Simulation summary

Within transition-state theory on r2SCAN+rVV10, the reaction Ru(chd)(CO)3 → C9H7O3Ru* + H* (by C-H scission; Ru(chd)(CO)3 = tricarbonyl(1,3-cyclohexadiene)ruthenium) at a full inhibitor layer of trimethoxy(propyl)silane (bound by Si(nPr)(OMe)3 → SiC6H15O3* + ½ H2; 1.9 per nm²) on bare Ru(0001) surface (1.57 nm² cell, gas at 10 Pa) (remark: not checked against measurements; an unconfirmed saddle; the inhibitors move aside, over an unknown barrier; with estimated vibrations) is found to have a log10 of the frequency factor for reaction of the adsorbed molecule in s⁻¹ at 250 °C of 10.2 and a log10 of the forward rate constant from the adsorbed state (s⁻¹) at 250 °C of -2.9. Within transition-state theory on r2SCAN+rVV10, the reaction Mo(CO)6 → Mo(CO)5* + CO at a full inhibitor layer of CF3COOH (bound by CF3COOH + NH2* → C2O2F3* + NH3; 3.4 per nm²) on amorphous Si3N4 with surface densities of 4.3 NH2 and 4.3 NH per nm² (1.16 nm² cell, gas at 10 Pa) (remark: not checked against measurements; from a constrained structure, not a true saddle; its edge-sharing tetrahedra may be unusually reactive; one patch of a glass that a learned potential made; the slab has a lower form; with estimated vibrations) is found to have a log10 of the frequency factor for reaction of the adsorbed molecule in s⁻¹ at 250 °C of 12.2 and a log10 of the forward rate constant from the adsorbed state (s⁻¹) at 250 °C of -6.0. The reaction [C2H3O2]* + HfCl4 → Cl* + [C2H3O2]HfCl3* at a full inhibitor layer of acetic acid (bound by AcOH → C2H3O2* + ½ H2; 7.4 per nm²) on bare W(110) (1.48 nm² cell, gas at 10 Pa) was studied in transition-state theory on r2SCAN+rVV10 (remark: not checked against measurements; an unconfirmed saddle; with estimated vibrations), where its log10 of the frequency factor for reaction of the adsorbed molecule in s⁻¹ at 250 °C equals 13.1 and its log10 of the forward rate constant from the adsorbed state (s⁻¹) at 250 °C equals -14.8. The reaction Ru(dmbd)(CO)3 → Ru(dmbd)(CO)2* + CO (Ru(dmbd)(CO)3 = tricarbonyl(2,3-dimethylbutadiene)ruthenium) at a full inhibitor layer of trimethoxy(propyl)silane (bound by Si(nPr)(OMe)3 + H* → SiC5H13O2* + CH4O; 2.8 per nm²) on amorphous SiO2 film surface with an areal OH density of 4.1/nm² (1.45 nm² cell, gas at 10 Pa) was studied in transition-state theory on r2SCAN+rVV10 (remark: not checked against measurements; from a constrained structure, not a true saddle; one patch of a glass that a learned potential made; the slab has a lower form; with estimated vibrations), where its log10 of the frequency factor for reaction of the adsorbed molecule in s⁻¹ at 250 °C equals 11.1 and its log10 of the forward rate constant from the adsorbed state (s⁻¹) at 250 °C equals -35.7.